Calculated properties

Task: estimate the r2SCAN result for the (110) surface of VN [I41md] (5.6 Å film).
Answer: mean distance to the nearest neighbour 1.983 Å, distance between the film's outermost nuclei 4.728 Å and shortest distance between two atoms 1.931 Å

Task: estimate the BLYP+D3 result for the (010) surface of InGa3P2As2 [Cm] (4.0 Å film).
Answer: electron affinity 3.19 eV

Task: estimate the r2SCAN result for N substituting for O (site 2 of 3) in Sr2MnGe2O7 [P-421m] (1 in 28).
Answer: lattice constant a 8.269 Å, lattice constant c 5.327 Å, mean distance from the doped site to its nearest neighbour 1.738 Å and change in volume per atom -0.102 %

Task: estimate the HSE06 result for PPd₂ (311) [Fm3̄m, no. 225] (8.5 Å thick film).
Answer: density of states within about 0.2 eV of the Fermi level 0.456 states/eV per atom